First-principles data

Compound & Symmetry & Functional & 46 component of the elastic stiffness tensor in Voigt notation [GPa] \\
\hline
Na3B3O4(OH)4 & Cc & r2SCAN & -2.9 \\